First-principles data

## bare copper(111), reaction OctPO3H2 → C8H18O3P* + H* (by O-H scission; OctPO3H2 = octylphosphonic acid), 1.48 nm² surface unit cell
r2SCAN+rVV10 results
remark: crowded by its periodic images
Bader charge on the reacting Cu atom in the transition state: 0.16 e
Bader charge on the reacting O atom in the transition state: -1.43 e
Bader charge on the reacting H atom in the transition state: 0.12 e